Simulation summary

Formula  Space group  System  Theory  Remark  Result
Sc-Au compound ScAu4  I4/m, tetragonal  uniaxially strained by +2.4% along [110]  DFT-PBEsol  -  electronic DOS in a window of about ±0.2 eV centered on the Fermi energy 0.274 states/eV per atom; elastic strain energy 3.384 meV per atom; σ (uniaxial, tension positive) 2.610 GPa
calcium lanthanum sulfide CaLaS2  R-3m, rhombohedral  -  DFT-r2SCAN  -  electronic DOS in a window of about ±0.2 eV centered on the Fermi energy 0.395 states/eV per atom; avg. Fermi velocity v_F 5.516 10⁵ m/s; directionally averaged bare plasma frequency 3.992 eV; ω_p (basal plane) 4.250 eV; Drude ħω_p (c-axis component) 3.417 eV; ρ_0λ averaged over transport directions 19.05 10⁻¹⁶ Ω m²
Ni-Nb compound NiNb  P2_1/m, monoclinic  -  BEEF-vdW  -  electronic DOS in a window of about ±0.2 eV centered on the Fermi energy 1.148 states/eV per atom; avg. Fermi velocity v_F 2.878 10⁵ m/s
V-Ru-Ag-Zn compound VRuAgZn  F-43m, cubic  with the lattice vectors of VRuRhZn  WC  -  electronic DOS in a window of about ±0.2 eV centered on the Fermi energy 1.019 states/eV per atom; avg. Fermi velocity v_F 2.812 10⁵ m/s; spin polarisation in the vicinity of the Fermi level 25.16 %; maximum site-projected spin moment 0.701 Bohr magnetons
molybdenum vanadium silicide Mo2VSi3  Amm2, orthorhombic  -  DFT-PBEsol  -  electronic DOS in a window of about ±0.2 eV centered on the Fermi energy 0.624 states/eV per atom
Nb-Mo compound NbMo5  Cmmm, orthorhombic  -  HSE03  -  electronic DOS in a window of about ±0.2 eV centered on the Fermi energy 0.459 states/eV per atom; G_VRH 129.5 GPa; polycrystalline Young's modulus (Hill) 334.8 GPa; Poisson's ratio (Voigt–Reuss–Hill average) 0.292; isotropic aggregate V_P 6.628 km s⁻¹; v_t (polycrystal) 3.591 km s⁻¹
Zr-Nb-Co compound Zr2NbCo2  Immm, orthorhombic  -  vdW-DF2  -  electronic DOS in a window of about ±0.2 eV centered on the Fermi energy 1.046 states/eV per atom
Cd-Ir-Sn compound CdIr2Sn2  P-3m1, trigonal  ε_biax = +3% in the (0001) plane  DFT-PBEsol  -  electronic DOS in a window of about ±0.2 eV centered on the Fermi energy 0.504 states/eV per atom; elastic strain energy 18.14 meV per atom; half-trace of the in-plane stress tensor (compression negative) 5.093 GPa
1T-silicon ditelluride  -  +2% strain along the [11-20] axis, no transverse cell relaxation  DFT-r2SCAN  doubtful  electronic DOS in a window of about ±0.2 eV centered on the Fermi energy 0.404 states/eV per atom
TaPt  P4/mmm  -  DFT-HSE06  -  electronic DOS in a window of about ±0.2 eV centered on the Fermi energy 0.396 states/eV per atom; avg. Fermi velocity v_F 7.869 10⁵ m/s; G_VRH 134.4 GPa; polycrystalline Young's modulus (Hill) 345.8 GPa; C11 525.1 GPa; C12 100.9 GPa
nickel cobalt selenide NiCoSe2  R-3m, rhombohedral  -  PBEsol+SOC  -  electronic DOS in a window of about ±0.2 eV centered on the Fermi energy 0.942 states/eV per atom; maximum site-projected spin moment 0.542 Bohr magnetons; maximum absolute local orbital moment 0.153 Bohr magnetons
Au-Ni-In compound AuNiIn  F-43m, cubic  -  rSCAN  -  electronic DOS in a window of about ±0.2 eV centered on the Fermi energy 0.643 states/eV per atom; avg. Fermi velocity v_F 6.570 10⁵ m/s